Simulation summary

With HSE06 on r2SCAN geometries, we obtain for an In atom (neighbours O at 2.05, 2.13, 2.14, 2.17 and 2.41 Å; nearest metal Ga at 3.05 Å; 3.35 Å from the defect) at interstitial H (charge 0; as H on metal; nearest metals Zn at 1.8 Å, Ga at 2.7 Å, Zn at 2.8 Å, Ga at 3.1 Å and Ga at 3.2 Å) in amorphous InGaZnO<sub>4</sub> quenched at 3 K/ps (remark: a learned potential made the glass; this form is never the stable one in HSE06) a s-like net spin within the atom's PAW radius of -0.001 electrons, a p spin population ρ<sub>p</sub> inside the atom's PAW sphere of -0.001 electrons and a d spin density integrated over the atom's PAW sphere of 0.000 electrons.